Calculated properties

CeCdPN (R-3m, #166) | HSE06 | theoretical direct band gap 1.27 eV | theoretical band gap including spin-orbit coupling 1.15 eV
Ti$_{2}$W (P-3m1, #164) | r²SCAN | magnetic moment 0.00 μB per atom